First-principles data

compound & system & functional & Al-F distance (bond that the reaction forms) [Å] & Al-F Mayer bond order (bond that the reaction forms) \\
\hline
post-reaction complex for the gas-phase ligand metathesis Nb(CH3)F4 + Al(CH3)3 → Nb(CH3)2F3 + Al(CH3)2F & multiplicity = 1 & ωB97X-D3(BJ) & 1.79 & 0.62 \\
the transition state of the gas-phase ligand exchange Mo(CH3)3F3 + Al(CH3)3 → Mo(CH3)4F2 + Al(CH3)2F & singlet path, step 2 of 2 & ωB97X-D3(BJ) & 1.71 & 0.83 \\